| crystal | symmetry | system | theory | result |
|---|---|---|---|---|
| MnRuBi3 | Cmmm | - | MACE-MPA-0 (machine-learned potential) | bulk modulus 44 GPa |
| AuBr3 | P21/c | on the lattice of AuCl3 | HSE06+D3(BJ) | calculated smallest direct gap 1.236 eV |
| PF3 | Ama2 | +0.75% biaxial strain in the (100) plane | HSE06+D3 | calculated smallest direct gap 7.520 eV; hole mass (harmonic mean over directions) 5.029 m_e; energy relative to the unstrained cell -0.282 meV/atom; mean in-plane stress, positive in tension 0.120 GPa |
| CsY2TlTe4 | P-6m2 | - | PET-MAD-S 1.6 (machine-learned potential) | energy of formation -1.49 eV per atom |
| LiAgPb2S3 | Cm | - | DFT-PBEsol | mean electron mass 0.24 electron masses |
| KSbI4 | C2/m | -0.75% biaxial strain in the (100) plane | MACE-MPA-0+D3(BJ) (machine-learned potential) | volume 42.8 Å³ per atom |
| ordered Fe3Ga0.5In0.5 | P4/mmm | - | DFT-PBEsol | calculated band gap 0.00 eV |
| TaWMo2C4 | P3m1 | at 4.5 GPa | DFT (LDA) | density of states within about 0.2 eV of the Fermi level 0.343 states/eV per atom |